Calculated properties

compound, system, theory, remark, "infrared intensity (per cell, field normal to the surface) [km/mol]"
α-cristobalite SiO₂(101) surface with 4.9 single silanol groups per nm², "band of the rock of CH3 bonded to C (mixed with the rock of CH2 bonded to C and N; the 4th highest in wavenumber of 7 such; 3 modes per cell) at the reacting site after the step O-H* + Hf(NEt2)4 → O-Hf(NEt2)3* + HNEt2, simulation cell of 1.6 nm²", PBEsol, not checked against measurements; the product may have lower forms, 1.3